Calculated properties

reactant complex of the gas-phase ligand exchange InCl3 + Si(CH3)3(N(CH3)2) → In(N(CH3)2)Cl2 + SiCl(CH3)3, in the singlet electronic state
functional: ωB97X-D3(BJ)
In–Cl separation for the bond that undergoes scission in the reaction: 2.33 Å
Mayer bond order of the In–Cl bond broken in the reaction: 0.94
Si–N separation for the bond that undergoes scission in the reaction: 1.83 Å
Mayer bond order of the Si–N bond broken in the reaction: 0.81
In-N internuclear distance for the bond formed in going from reactants to products: 2.24 Å
In-N Mayer bond order (bond formed by the reaction): 0.41